{"compound": "amorphous InGaZnO4 (a-InGaZnO4)", "system": "O atom (bonded to 2 In and 2 Zn; 3.47 Å from the defect) at an O vacancy holding one H (charge -1; as H on metal; the missing O was bonded to 1 In and 3 Zn; nearest metals In at 1.4 Å, Zn at 2.2 Å, Zn at 2.4 Å, Zn at 3.0 Å and In at 3.2 Å)", "method": "r²SCAN", "remark": "not checked against measurements; a learned potential made the glass; metals trap two of the electrons, and in HSE06 such forms are almost never as stable as charge +1; includes a lasting rearrangement of the glass; without the cell's charged background, about 0.2 eV higher per unit of positive charge; with the core hole its sign may differ", "O 1s XPS binding energy shift (initial-state approximation) referenced to the mean of all O sites in the defect-free film [eV]": -0.19, "change in the atom's initial-state O 1s binding energy on introducing the defect [eV]": -0.41}